- diamond cubic Si (space group Fd-3m), interstitial Fe, in the lowest form on its migration path: HSE06 (remark: the same calculation in r2SCAN missed its lab check) elastic dipole P at charge 0, with Pij = P δij (positive for expansion of the host) 0.7 eV